Computed values

## ordered LiTe0.5S1.5(0 0 1) slab (P2_1/c, no. 14), thickness t = 3.8 Å
LDA results
remark: doubtful: it includes the strain energy of another functional's geometry
surface energy σ: 0.43 J/m2

## ordered ZnS0.8Se0.2(1 0 0) slab (I-4m2, no. 119), thickness t = 7.7 Å
PBEsol+D3(BJ) results
remark: doubtful: it includes the strain energy of another functional's geometry
surface energy σ: 0.82 J/m2

## Fe2Pt2PdNi (Cm), (010) surface, 7.6 Å film
GGA-PBEsol results
surface energy σ: 2.36 J/m2

## BiLu2O2(1 0 1) slab (I4/mmm, no. 139), thickness t = 10.9 Å
HSEsol results
remark: doubtful: it includes the strain energy of another functional's geometry
surface energy σ: 1.05 J/m2

## LaNi2In (R-3m), (11-20) surface, 4.4 Å film
r²SCAN results
surface energy σ: 1.20 J/m2

## BiInAu(11-20) slab (P6_3mc, no. 186), thickness t = 6.7 Å
rev-vdW-DF2 results
remark: doubtful: it includes the strain energy of another functional's geometry
surface energy σ: 0.56 J/m2

## SnNi2Zr2(1 0 0) slab (P4_2/mnm, no. 136), thickness t = 7.0 Å
SOGGA results
remark: doubtful: it includes the strain energy of another functional's geometry
surface energy σ: 2.16 J/m2

## Al2Pt8Rh(0 0 1) slab (C2/m, no. 12), thickness t = 11.8 Å
r²SCAN results
surface energy σ: 1.89 J/m2

## Cu4Au4Ge(0 0 1) slab (I4/mmm, no. 139), thickness t = 7.5 Å
r2SCAN+SOC results
remark: doubtful: it includes the strain energy of another functional's geometry
surface energy σ: 1.15 J/m2

## AgLaCaSe3(0 1 0) slab (P2_1/m, no. 11), thickness t = 8.3 Å
r2SCAN+SOC results
remark: doubtful: it includes the strain energy of another functional's geometry
surface energy σ: 0.55 J/m2

## Y2ScZr3N6 (C2/m), (010) surface, 14.7 Å film
GGA-PBEsol results
surface energy σ: 2.56 J/m2

## Ga2Tb(11-20) slab (P6/mmm, no. 191), thickness t = 8.4 Å
MACE-MPA-0 (machine-learned potential) results
surface energy σ: 1.16 J/m2